first activated complex formed as HBr splits the aluminum–nitrogen bond of Al(OH)2(H2O)-NH2 (a cluster mimicking AlN) in aqueous solution, 3 further explicit waters, etchant at 1 mol/L, its parts already together, a path on which the metal first binds the new group; at this point: Al-Br forms and H transfer; B3LYP-D4/C-PCM; Al-N distance (bond to the leaving group) 1.935 Å; magnitude of the imaginary frequency 474 cm-1; Al-Br distance (forming bond) 3.424 Å; angle between the forming bond and the bond to the leaving group 75 degrees